Calculated properties

When La2Sb2O7 [P1, No. 1] is calculated with r²SCAN, the average Bader charge of La is 2.17 e, the average Bader charge of Sb is 2.51 e and the average Bader charge of O is -1.34 e.